formula  symmetry  experimental value  method  theoretical largest E_g near the Fermi energy [eV]  theoretical energy separation between the highest filled and lowest empty states [eV]
MgCdGa4O8  F-43m  -  LDA  2.282  2.282
TiO2  C2221  TiO2 (phase not stated): band gap 3.0 eV (298 K)  B3LYP  5.138  5.138
Ag2LiCl2Br  P3m1  -  B3LYP  3.538  3.538
ordered InSe0.75S0.25  P3m1  -  HSE06@PBE  1.080  1.080